GaSb (F-43m, #216), Be_Ga at the Sb core of the 90° Shockley partial dislocation, Burgers vector 1/6⟨112⟩, line along ⟨110⟩, glide plane (111), core structure: glide set, with the double-period reconstruction, one defect per 17.3 Å of line by HSE06 on r2SCAN geometries (remark: the same calculation in r2SCAN missed its lab check in Si; includes the potential of a charged line, which depends on the cell; an electronic state is unsure) => binding energy to the dislocation (positive if they attract, charge -1) 0.33 eV
GaAs (F-43m, #216), P_As substitutional defect at a 30° Shockley partial with As core, Burgers vector 1/6⟨112⟩, line along ⟨110⟩, glide plane (111), core structure: glide set, with its core atoms paired along the line, one defect per 16.0 Å of line by HSE06 on r2SCAN geometries (remark: the same calculation in r2SCAN missed its lab check in Si) => binding energy to the dislocation (positive if they attract, charge 0) 0.11 eV
Si (Fd-3m, #227), Rh_Si at the vacancy-type Frank partial, Burgers vector 1/3⟨111⟩, line along ⟨110⟩, fault plane (111), core structure: 5/7 ring, with every atom fourfold, one defect per 15.4 Å of line by r²SCAN (remark: this method missed its lab check) => binding energy to the dislocation (positive if they attract, Fermi level at mid-gap, charge 0 at the core and +1 in the bulk) 1.42 eV, binding energy to the dislocation (positive if they attract, charge +1) 1.22 eV, binding energy to the dislocation (positive if they attract, charge 0) 1.46 eV, binding energy to the dislocation (positive if they attract, charge -1) 1.67 eV
SiC (P6_3mc, #186), substitutional B on the Si site at the C core of the vacancy Frank partial, 4H, 1/4[0001] Burgers vector, ⟨11-20⟩ line, (0001) fault, lowest core configuration found, one defect per 12.3 Å of dislocation line by r²SCAN (remark: this method missed its lab check in Si) => binding energy to the dislocation (positive if they attract, Fermi level at mid-gap, charge 0 at the core and -1 in the bulk) 1.54 eV, binding energy to the dislocation (positive if they attract, charge 0) 2.73 eV, binding energy to the dislocation (positive if they attract, charge -1) 1.05 eV